Computed values

MgTiNi14 (P4/mmm, #123) / DFT (r2SCAN) / Ti 3d projected DOS at the Fermi level (states/eV per Ti atom): 0.50 / Ni 3d projected DOS at the Fermi level (states/eV per Ni atom): 1.02
Pd8BiSe2 (P-1, #2) / DFT (r2SCAN) / Pd 4d projected DOS at the Fermi level (states/eV per Pd atom): 0.37 / Bi 6s projected DOS at the Fermi level (states/eV per Bi atom): 0.063 / Bi 6p projected DOS at the Fermi level (states/eV per Bi atom): 0.43 / Se 4p projected DOS at the Fermi level (states/eV per Se atom): 0.47
Ti9C2O4 (P-3c1, #165) / DFT (r2SCAN) / Ti 3d projected DOS at the Fermi level (states/eV per Ti atom): 0.64 / C 2p projected DOS at the Fermi level (states/eV per C atom): 0.083 / O 2p projected DOS at the Fermi level (states/eV per O atom): 0.076
VFePdPt (I-4m2, #119) / DFT (r2SCAN) / V 3d projected DOS at the Fermi level (states/eV per V atom): 0.94 / Fe 3d projected DOS at the Fermi level (states/eV per Fe atom): 0.59 / Pd 4d projected DOS at the Fermi level (states/eV per Pd atom): 0.26 / Pt 5d projected DOS at the Fermi level (states/eV per Pt atom): 0.38
BaAg8Zn4 (I4/mmm, #139) / DFT (r2SCAN) / Ba 5d projected DOS at the Fermi level (states/eV per Ba atom): 0.99 / Ag 4d projected DOS at the Fermi level (states/eV per Ag atom): 0.047 / Zn 3d projected DOS at the Fermi level (states/eV per Zn atom): 0.007
Sr3MgAg3 (C2/m, #12) / DFT (r2SCAN) / Sr 4d projected DOS at the Fermi level (states/eV per Sr atom): 0.64 / Ag 4d projected DOS at the Fermi level (states/eV per Ag atom): 0.025
Pu2Au3Al4Si2 (Cmmm, #65) / DFT (r2SCAN) / Pu 6d projected DOS at the Fermi level (states/eV per Pu atom): 0.46 / Pu 5f projected DOS at the Fermi level (states/eV per Pu atom): 2.36 / Au 5d projected DOS at the Fermi level (states/eV per Au atom): 0.065 / Al 3p projected DOS at the Fermi level (states/eV per Al atom): 0.28 / Si 3p projected DOS at the Fermi level (states/eV per Si atom): 0.17
YMgZr2 (P4mm, #99) / DFT (r2SCAN) / Y 4d projected DOS at the Fermi level (states/eV per Y atom): 1.24 / Zr 4d projected DOS at the Fermi level (states/eV per Zr atom): 1.00
Cr3Rh3Ir2 (Immm, #71) / DFT (r2SCAN) / Cr 3d projected DOS at the Fermi level (states/eV per Cr atom): 0.74 / Rh 4d projected DOS at the Fermi level (states/eV per Rh atom): 0.61 / Ir 5d projected DOS at the Fermi level (states/eV per Ir atom): 0.78
U3Si (Pm-3m, #221) / DFT (r2SCAN) / U 6d projected DOS at the Fermi level (states/eV per U atom): 0.36 / U 5f projected DOS at the Fermi level (states/eV per U atom): 1.76 / Si 3p projected DOS at the Fermi level (states/eV per Si atom): 0.12
Y3Rh4Zn (P4/mmm, #123) / DFT (r2SCAN) / Y 4d projected DOS at the Fermi level (states/eV per Y atom): 0.28 / Rh 4d projected DOS at the Fermi level (states/eV per Rh atom): 0.27 / Zn 3d projected DOS at the Fermi level (states/eV per Zn atom): 0.007
Ti4ZnAl4 (I4/mmm) / DFT (r2SCAN) / Ti 3d projected DOS at the Fermi level (states/eV per Ti atom): 1.19 / Zn 3d projected DOS at the Fermi level (states/eV per Zn atom): 0.024 / Al 3p projected DOS at the Fermi level (states/eV per Al atom): 0.30